Computed values

Q: What does MACE-MPA-0 (machine-learned potential) give for CaZn2GaAl (No. 44)?
A: The incompressibility is 54 GPa.